Relaxed structures from a DFT study of CH3 adsorbed on Ru(10-15) precovered with 1.2 dmbd per nm²

They can include metastable forms and reference structures, such as a clean host or a free molecule. Learned potentials proposed many of the starting structures, and made any amorphous part.

A slab (C13H23Ru100), relaxed in rev-vdW-DF2 with the first 50 atoms held:
136
Lattice="14.2115 0 0 -6.4626 11.9131 0 0 0 25" pbc="T T F"
Ru 7.378 0.919 6
Ru 6.086 3.301 6
Ru 4.793 5.684 6
Ru 3.501 8.067 6
Ru 2.208 10.449 6
Ru 0.273 0.148 6.134
Ru -1.02 2.53 6.134
Ru -2.312 4.913 6.134
Ru -3.605 7.296 6.134
Ru -4.897 9.678 6.134
Ru 4.793 1.058 6.803
Ru 3.501 3.441 6.803
Ru 2.208 5.824 6.803
Ru 0.916 8.206 6.803
Ru -0.377 10.589 6.803
Ru 11.899 0.287 6.937
Ru 10.607 2.67 6.937
Ru 9.314 5.053 6.937
Ru 8.022 7.435 6.937
Ru 6.729 9.818 6.937
Ru 2.208 1.198 7.607
Ru 0.916 3.581 7.607
Ru -0.377 5.963 7.607
Ru -1.669 8.346 7.607
Ru -2.962 10.729 7.607
Ru 9.314 0.427 7.741
Ru 8.022 2.81 7.741
Ru 6.729 5.192 7.741
Ru 5.437 7.575 7.741
Ru 4.144 9.957 7.741
Ru -0.377 1.338 8.411
Ru -1.669 3.72 8.411
Ru -2.962 6.103 8.411
Ru -4.254 8.485 8.411
Ru -5.547 10.868 8.411
Ru 6.729 0.567 8.544
Ru 5.437 2.949 8.544
Ru 4.144 5.332 8.544
Ru 2.852 7.714 8.544
Ru 1.559 10.097 8.544
Ru 11.25 1.477 9.214
Ru 9.957 3.86 9.214
Ru 8.665 6.242 9.214
Ru 7.372 8.625 9.214
Ru 6.08 11.008 9.214
Ru 4.144 0.706 9.348
Ru 2.852 3.089 9.348
Ru 1.559 5.471 9.348
Ru 0.267 7.854 9.348
Ru -1.026 10.237 9.348
Ru 8.674 1.626 10.014
Ru 7.384 4.006 10.018
Ru 6.086 6.384 10.021
Ru 4.793 8.768 10.025
Ru 3.497 11.159 10.018
Ru 1.562 0.85 10.117
Ru 0.264 3.23 10.121
Ru -1.022 5.611 10.113
Ru -2.313 8.004 10.116
Ru -3.6 10.379 10.121
Ru 6.08 1.758 10.796
Ru 4.781 4.139 10.795
Ru 3.49 6.528 10.775
Ru 2.201 8.91 10.766
Ru 0.916 11.289 10.791
Ru 13.174 0.972 10.925
Ru 9.285 8.127 10.934
Ru 8.013 10.499 10.942
Ru 11.886 3.356 10.954
Ru 10.592 5.762 10.952
Ru 2.174 4.251 11.618
Ru 0.89 6.65 11.623
Ru 10.595 1.116 11.724
Ru 3.476 1.892 11.655
Ru 9.296 3.501 11.731
Ru 7.997 5.886 11.736
Ru 6.703 8.258 11.725
Ru -0.386 9.028 11.652
Ru 5.404 10.642 11.708
Ru -1.695 11.414 11.657
Ru 0.87 2.032 12.329
Ru -0.424 4.405 12.335
Ru -1.678 6.807 12.316
Ru -3.018 9.153 12.349
Ru -4.262 11.559 12.32
Ru 7.969 1.249 12.473
Ru 6.667 3.627 12.477
Ru 5.406 6.015 12.459
Ru 4.086 8.399 12.467
Ru 2.792 10.778 12.475
Ru 11.274 4.626 13.118
Ru 10.063 6.938 13.144
Ru 8.729 9.365 13.124
Ru 7.414 11.705 13.144
Ru 5.487 1.435 13.232
Ru 12.609 2.211 13.153
Ru 0.31 10.983 13.227
Ru 4.199 3.783 13.27
Ru 2.857 6.165 13.284
Ru 1.567 8.568 13.294
H 5.053 10.78 14.817
C 10.284 5.764 14.925
C 7.722 10.467 14.999
H 10.642 0.378 15.076
H 10.897 4.811 15.091
C 3.358 5.022 15.14
H 0.67 5.407 15.116
C 12.789 0.629 15.181
H 6.858 9.834 15.216
C 7.634 11.901 15.249
C 12.629 2.063 15.296
H 9.265 5.503 15.252
C 3.312 6.467 15.337
C 2.018 7.141 15.338
H 4.651 8.19 15.25
H 8.685 10.013 15.327
H 1.176 1.745 15.36
H 4.333 4.564 15.419
H 5.465 6.626 15.43
H -0.14 6.95 15.391
C 1.914 8.586 15.418
C 5.067 11.721 15.386
H 2.021 0.195 15.489
H 2.503 4.414 15.453
H -3.458 6.483 15.617
H 11.66 2.397 15.686
H -0.742 2.658 15.667
C 0.752 6.363 15.654
C 4.573 7.2 15.728
H 2.804 9.163 15.683
C 1.098 0.725 15.767
H 1.002 8.969 15.892
H 4.97 11.48 16.462
H 0.722 6.152 16.74
H 4.605 7.349 16.824
H 1.055 0.797 16.87

A slab (C13H23Ru100), relaxed in rev-vdW-DF2 with the first 50 atoms held:
136
Lattice="14.2115 0 0 -6.4626 11.9131 0 0 0 25" pbc="T T F"
Ru 7.378 0.919 6
Ru 6.086 3.301 6
Ru 4.793 5.684 6
Ru 3.501 8.067 6
Ru 2.208 10.449 6
Ru 0.273 0.148 6.134
Ru -1.02 2.53 6.134
Ru -2.312 4.913 6.134
Ru -3.605 7.296 6.134
Ru -4.897 9.678 6.134
Ru 4.793 1.058 6.803
Ru 3.501 3.441 6.803
Ru 2.208 5.824 6.803
Ru 0.916 8.206 6.803
Ru -0.377 10.589 6.803
Ru 11.899 0.287 6.937
Ru 10.607 2.67 6.937
Ru 9.314 5.053 6.937
Ru 8.022 7.435 6.937
Ru 6.729 9.818 6.937
Ru 2.208 1.198 7.607
Ru 0.916 3.581 7.607
Ru -0.377 5.963 7.607
Ru -1.669 8.346 7.607
Ru -2.962 10.729 7.607
Ru 9.314 0.427 7.741
Ru 8.022 2.81 7.741
Ru 6.729 5.192 7.741
Ru 5.437 7.575 7.741
Ru 4.144 9.957 7.741
Ru -0.377 1.338 8.411
Ru -1.669 3.72 8.411
Ru -2.962 6.103 8.411
Ru -4.254 8.485 8.411
Ru -5.547 10.868 8.411
Ru 6.729 0.567 8.544
Ru 5.437 2.949 8.544
Ru 4.144 5.332 8.544
Ru 2.852 7.714 8.544
Ru 1.559 10.097 8.544
Ru 11.25 1.477 9.214
Ru 9.957 3.86 9.214
Ru 8.665 6.242 9.214
Ru 7.372 8.625 9.214
Ru 6.08 11.008 9.214
Ru 4.144 0.706 9.348
Ru 2.852 3.089 9.348
Ru 1.559 5.471 9.348
Ru 0.267 7.854 9.348
Ru -1.026 10.237 9.348
Ru 8.674 1.626 10.023
Ru 7.378 4.001 10.012
Ru 6.088 6.385 10.007
Ru 4.797 8.767 10.014
Ru 3.507 11.153 10.022
Ru 1.562 0.852 10.12
Ru 0.277 3.229 10.117
Ru -1.022 5.618 10.124
Ru -2.316 7.989 10.122
Ru -3.609 10.374 10.117
Ru 6.076 1.757 10.797
Ru 4.793 4.14 10.792
Ru 3.493 6.523 10.79
Ru 2.205 8.903 10.774
Ru 0.909 11.279 10.773
Ru 13.181 0.975 10.944
Ru 11.89 3.369 10.95
Ru 10.579 5.759 10.93
Ru 9.307 8.128 10.944
Ru 8.006 10.511 10.954
Ru -0.411 9.027 11.629
Ru -1.709 11.424 11.616
Ru 10.578 1.11 11.733
Ru 3.481 1.886 11.652
Ru 9.299 3.504 11.73
Ru 2.184 4.267 11.659
Ru 8.013 5.879 11.713
Ru 0.886 6.663 11.653
Ru 6.713 8.26 11.712
Ru 5.412 10.644 11.727
Ru 0.869 2.017 12.344
Ru -0.389 4.412 12.326
Ru -2.997 9.177 12.332
Ru -4.265 11.576 12.33
Ru -1.736 6.763 12.357
Ru 7.991 1.255 12.457
Ru 6.679 3.613 12.475
Ru 5.386 5.998 12.468
Ru 4.107 8.378 12.466
Ru 2.825 10.776 12.454
Ru 12.575 2.212 13.117
Ru 11.336 4.515 13.141
Ru 7.431 11.73 13.124
Ru 4.198 3.815 13.23
Ru 2.915 6.186 13.226
Ru 10.001 6.972 13.156
Ru 8.695 9.379 13.153
Ru 5.467 1.45 13.268
Ru 1.594 8.556 13.283
Ru 0.283 10.944 13.276
H 6.467 7.358 14.797
C 11.592 3.356 14.924
H 5.818 9 14.939
H 8.177 6.154 14.957
C 6.091 0.03 15.143
H 12.178 2.38 15.079
C 9.137 6.661 15.093
C 7.97 8.92 15.103
C 8.103 10.368 15.062
H -1.309 9.402 15.214
H 7.152 10.92 15.24
H 3.039 11.547 15.167
H 8.521 1.103 15.306
H 10.572 3.119 15.27
C 9.169 8.093 15.253
C 6.601 8.322 15.311
C 0.849 9.745 15.335
C 0.878 11.206 15.3
H 6.167 1.109 15.406
C 2.058 8.951 15.359
H -0.352 7.954 15.534
H 3.018 9.453 15.497
H -5.251 10.858 15.527
H -1.312 11.498 15.479
C 8.6 0.054 15.64
H -2.117 4.056 15.611
H 9.857 6.085 15.685
C -0.424 9.032 15.744
H -3.551 9.654 15.653
H -2.986 7.99 15.902
H 1.994 7.997 15.895
C -3.852 8.657 16.001
H 6.439 8.155 16.393
H 8.759 0.053 16.735
H -0.589 9.165 16.83
H -4.107 8.735 17.075

A slab (C13H23Ru100), relaxed in rev-vdW-DF2 with the first 50 atoms held:
136
Lattice="14.2115 0 0 -6.4626 11.9131 0 0 0 25" pbc="T T F"
Ru 7.378 0.919 6
Ru 6.086 3.301 6
Ru 4.793 5.684 6
Ru 3.501 8.067 6
Ru 2.208 10.449 6
Ru 0.273 0.148 6.134
Ru -1.02 2.53 6.134
Ru -2.312 4.913 6.134
Ru -3.605 7.296 6.134
Ru -4.897 9.678 6.134
Ru 4.793 1.058 6.803
Ru 3.501 3.441 6.803
Ru 2.208 5.824 6.803
Ru 0.916 8.206 6.803
Ru -0.377 10.589 6.803
Ru 11.899 0.287 6.937
Ru 10.607 2.67 6.937
Ru 9.314 5.053 6.937
Ru 8.022 7.435 6.937
Ru 6.729 9.818 6.937
Ru 2.208 1.198 7.607
Ru 0.916 3.581 7.607
Ru -0.377 5.963 7.607
Ru -1.669 8.346 7.607
Ru -2.962 10.729 7.607
Ru 9.314 0.427 7.741
Ru 8.022 2.81 7.741
Ru 6.729 5.192 7.741
Ru 5.437 7.575 7.741
Ru 4.144 9.957 7.741
Ru -0.377 1.338 8.411
Ru -1.669 3.72 8.411
Ru -2.962 6.103 8.411
Ru -4.254 8.485 8.411
Ru -5.547 10.868 8.411
Ru 6.729 0.567 8.544
Ru 5.437 2.949 8.544
Ru 4.144 5.332 8.544
Ru 2.852 7.714 8.544
Ru 1.559 10.097 8.544
Ru 11.25 1.477 9.214
Ru 9.957 3.86 9.214
Ru 8.665 6.242 9.214
Ru 7.372 8.625 9.214
Ru 6.08 11.008 9.214
Ru 4.144 0.706 9.348
Ru 2.852 3.089 9.348
Ru 1.559 5.471 9.348
Ru 0.267 7.854 9.348
Ru -1.026 10.237 9.348
Ru 8.674 1.624 10.025
Ru 7.379 4.003 10.024
Ru 6.086 6.391 10.018
Ru 4.793 8.772 10.008
Ru 3.505 11.152 10.016
Ru 1.561 0.852 10.117
Ru 0.278 3.229 10.118
Ru -1.022 5.617 10.12
Ru -2.314 7.989 10.121
Ru -3.609 10.374 10.114
Ru 6.074 1.764 10.778
Ru 4.791 4.146 10.764
Ru 3.496 6.52 10.791
Ru 2.2 8.907 10.792
Ru 0.904 11.284 10.793
Ru 13.181 0.973 10.947
Ru 10.578 5.753 10.927
Ru 9.304 8.132 10.938
Ru 11.891 3.363 10.952
Ru 8.001 10.512 10.957
Ru 3.473 1.891 11.622
Ru -1.699 11.405 11.613
Ru 10.578 1.11 11.735
Ru 9.293 3.502 11.732
Ru 2.2 4.259 11.652
Ru 8.009 5.878 11.72
Ru 0.884 6.648 11.661
Ru 6.714 8.259 11.717
Ru -0.403 9.034 11.652
Ru 5.416 10.646 11.728
Ru 0.871 2.018 12.341
Ru -0.39 4.415 12.324
Ru -2.993 9.171 12.328
Ru -4.262 11.571 12.321
Ru -1.73 6.763 12.352
Ru 7.992 1.247 12.461
Ru 6.678 3.636 12.466
Ru 5.376 6.013 12.473
Ru 4.086 8.393 12.47
Ru 2.79 10.778 12.475
Ru 12.582 2.211 13.12
Ru 11.338 4.513 13.14
Ru 7.443 11.734 13.128
Ru 2.898 6.216 13.229
Ru 10.016 6.966 13.151
Ru 1.604 8.579 13.228
Ru 8.715 9.379 13.153
Ru 5.444 1.402 13.287
Ru 4.157 3.805 13.295
Ru 0.323 10.931 13.266
H 6.671 7.315 14.838
C 11.598 3.356 14.925
C 5.944 0.249 15.135
H 3.268 0.639 15.114
H 12.19 2.384 15.085
H 5.951 8.914 15.062
C 8.11 8.935 15.147
C 8.16 10.386 15.075
H 8.415 6.192 15.169
C 9.366 6.733 15.177
C 5.904 1.694 15.34
C 4.612 2.371 15.339
H 10.58 3.115 15.271
H 7.251 3.415 15.267
C 9.355 8.174 15.253
H 7.188 10.886 15.277
H 8.056 1.844 15.425
H 2.453 2.18 15.395
C 4.507 3.814 15.42
C 6.778 8.264 15.384
H -1.374 11.554 15.447
H 0.455 11.699 15.409
H -3.419 9.827 15.455
H -5.205 10.922 15.507
H -2.115 4.063 15.608
C 3.345 1.593 15.656
C 7.169 2.42 15.733
H 5.398 4.391 15.682
H 10.159 6.22 15.733
H -2.733 8.211 15.685
H 3.597 4.197 15.896
C -3.626 8.827 15.86
H 6.66 8.055 16.464
H 3.317 1.378 16.741
H 7.205 2.553 16.831
H -3.773 8.924 16.952
